First-principles data

formula & system & theory & remark & result \\
\hline
additional Br atom in a-WN & mean of the supercells, without zero-point correction & RPBE on rescaled r2SCAN geometries & not checked against measurements; a site's energy may be too low, if the glass itself settled; a most stable site has a host atom moved to another place, and a lower one may have been missed; the glass itself settled at a site, which makes this unsure; a learned potential made the glass & incorporation energy per atom at the most stable site (Br$_2$ gas reference) 0.89 eV \\
additional Cl atom in a-Ti$_{42}$C$_{17}$N$_{41}$ & mean of the supercells, without zero-point correction & DFT-r2SCAN & not checked against measurements; a site's energy may be too low, if the glass itself settled; a most stable site has a host atom moved to another place, and a lower one may have been missed; a learned potential made the glass & incorporation energy per atom at the most stable site (Cl$_2$ gas reference) -1.71 eV \\
additional C atom in a-WN & one cell, lowest-energy site, 5 × W at 2.01, 2.01, 2.22, 2.22, 2.31 Å, zero-point energy not included & PBEsol on rescaled r2SCAN geometries & not checked against measurements; a most stable site has a host atom moved to another place, and a lower one may have been missed; a learned potential made the glass & solution energy at the most stable site per atom, relative to diamond 0.33 eV \\
an extra H atom in amorphous W2C & in one cell, at the most stable site, with nearby atoms W 1.86, W 1.86, W 1.89 Å away, without zero-point energy & RPBE on rescaled r2SCAN geometries & not checked against measurements; a learned potential made the glass & incorporation energy per atom at the most stable site (H$_2$ gas reference) -0.08 eV \\
additional He atom in a-TaN & in one cell, at the most stable site, with nearby atoms N 2.38, N 2.52, N 2.53, N 2.58, Ta 2.64, N 2.67, N 2.70, Ta 2.77, Ta 2.87, Ta 3.02, Ta 3.12, Ta 3.12, Ta 3.18, Ta 3.35, Ta 3.36 Å away, without zero-point energy & RPBE on rescaled r2SCAN geometries & not checked against measurements; a learned potential made the glass & solution energy of helium at the most stable site per atom, w.r.t. He gas 0.82 eV \\
additional O atom in a-Pd$_{80}$Si$_{20}$ & in one cell, at the most stable site, with nearby atoms Si 1.66, Pd 2.23, Pd 2.27, Pd 2.44 Å away, without zero-point energy & DFT-r2SCAN & not checked against measurements; a learned potential made the glass & absorption energy per atom at the most stable site relative to triplet-state O$_2$ gas -0.91 eV \\
additional O atom in a-Ni$_{60}$Nb$_{40}$ & mean of the supercells, without zero-point correction & RPBE on rescaled r2SCAN geometries & not checked against measurements; a most stable site has a host atom moved to another place, and a lower one may have been missed; a learned potential made the glass & absorption energy per atom at the most stable site relative to triplet-state O$_2$ gas -2.90 eV \\